First-principles data

- ordered Sc$_{0.4}$In$_{0.4}$Ga$_{0.2}$N (space group R3m), +1% (0001) biaxial strain: revPBE computed direct gap E$_{g}$,dir 1.497 eV
- IGZO (InGaZnO$_{4}$) (space group R3m), -1.5% strain applied along the [0001] axis: CHGNet 0.3.0 (machine-learned potential) cell volume per atom 12.1 Å3/atom